| crystal | symmetry | case | method | result |
|---|---|---|---|---|
| Sc4CoCu3 | P4/mmm | -2.4% biaxial strain in the (001) plane | HSE06 hybrid DFT | computed bandgap energy 0.00 eV |
| CSe2 | Pa-3, cubic | 1.5 GPa | DFT-LDA | atomic volume 23.4 Å³/atom |